Task: estimate the HISS + transition-state theory with r2SCAN prefactors result for an O vacancy in amorphous InGaZnO4 (cooled at 3 K/ps) (168-atom sample no. 8) (remark: a learned potential made the glass; not checked against measurements; corrected for the glass's own relaxation).
Answer: base-10 logarithm of the defect diffusivity in cm²/s at 100 °C, Fermi energy at the conduction band edge, with trapping at charge 0 -25.7, base-10 logarithm of the defect diffusivity in cm²/s at 200 °C, Fermi energy at the conduction band edge, with trapping at charge 0 -20.1, base-10 logarithm of the defect diffusivity in cm²/s at 300 °C, Fermi energy at the conduction band edge, with trapping at charge 0 -16.4 and base-10 logarithm of the defect diffusivity in cm²/s at 400 °C, Fermi energy at the conduction band edge, with trapping at charge 0 -13.9